Calculated properties

We ran PBEsol + SOC on PdTeI in P42/mmc and found that its plasma energy (a) is 1.3 eV and its plasma energy (c) is 6.3 eV.
When AlGd₃C in Pm-3m, No. 221 is calculated with r2SCAN (remark: may be too low, without LO-TO splitting), the highest phonon frequency is 475 cm-1.
We ran r2SCAN on AuAgSr₂O₄ in C2/m, No. 12 (temp. 600 K) and found that its lattice thermal conductivity (a) is 3.6 W/(m K), its lattice thermal conductivity (b) is 2.7 W/(m K) and its lattice thermal conductivity (c) is 2.4 W/(m K).
When Sn₃BaS₆ in P2₁/m, No. 11 is calculated with r2SCAN+rVV10, the mean phonon frequency (Ba) is 92 cm-1, the mean phonon frequency (Sn) is 115 cm-1 and the mean phonon frequency (S) is 218 cm-1.
When electrons as charge carriers in Hg₂OCl in C2/c, No. 15 is calculated with r2SCAN + SOC, the Seebeck coefficient at 900 K (doping 1e+18 per cm³) is -724 μV/K, the Seebeck coefficient at 900 K (doping 1e+19 per cm³) is -526 μV/K, the Seebeck coefficient at 900 K (doping 1e+20 per cm³) is -328 μV/K and the Seebeck coefficient at 900 K (doping 1e+21 per cm³) is -134 μV/K.
We ran HSE06 + SOC on ZnBa₂As₂ in Ibam, No. 72 and found that its undoped Seebeck coefficient (a, 600 K) is -72 μV/K, its undoped Seebeck coefficient (a, 900 K) is -56 μV/K, its undoped Seebeck coefficient (b, 600 K) is -613 μV/K, its undoped Seebeck coefficient (b, 900 K) is -521 μV/K, its undoped Seebeck coefficient (c, 600 K) is 254 μV/K and its undoped Seebeck coefficient (c, 900 K) is 274 μV/K.
We ran r2SCAN on thulium mononitride in Fm-3m, No. 225 and found that its static permittivity is 76.4.
We ran r2SCAN + SOC on electrons as charge carriers in VTiAgO₅ in C2/c, No. 15 and found that its highest power factor over relaxation time (300 K) is 7.9 ×10¹⁰ W/(m K² s), its highest power factor over relaxation time (600 K) is 20 ×10¹⁰ W/(m K² s) and its highest power factor over relaxation time (900 K) is 28 ×10¹⁰ W/(m K² s).